Calculations on an orthorhombic Mg4Te3S(010) slab (Pmm2) with the study of adsorption in HSE06+D4 (starting from r²SCAN+rVV10's structures) yield a HSE06-D4 adsorption energy of CO of -0.44 eV.
Calculations on a tetragonal Zn2AsI(110) slab (I-42d) with the study of adsorption in HSE06+D4 (starting from r²SCAN's structures) yield a HSE06-D4 adsorption energy of CO of -0.33 eV.
Calculations on a trigonal Mg4ZnSe5(11-20) slab (P3m1) with the study of adsorption in HSE06+D4 (starting from r²SCAN+rVV10's structures) yield a HSE06-D4 adsorption energy of CO of -0.56 eV.
With the study of adsorption in HSE06+D4 (starting from r²SCAN+rVV10's structures), we obtain for a CdSnP2 chalcopyrite(001) slab a HSE06-D4 adsorption energy of CO of -0.32 eV.
With the study of adsorption in HSE06+D4 (starting from r²SCAN+rVV10's structures), we obtain for the (110) surface of MgHgTe2 (I-42d) (slab: large) a HSE06-D4 adsorption energy of CO of -0.50 eV.
With the study of adsorption in HSE06+D4 (starting from r²SCAN's structures), we obtain for an orthorhombic NbPt2Cu(001) slab (Pmmn) a HSE06-D4 adsorption energy of CO of -1.67 eV.
Calculations on a rhombohedral RbTaI6(11-20) slab (R-3) with the study of adsorption in HSE06+D4 (starting from r²SCAN+rVV10's structures) yield a HSE06-D4 adsorption energy of CO of -0.25 eV.
Calculations on a tetragonal Hg3BeTe4(102) slab (I-42m) (slab: large) with the study of adsorption in HSE06+D4 (starting from r²SCAN+rVV10's structures) yield a HSE06-D4 adsorption energy of CO of -0.81 eV.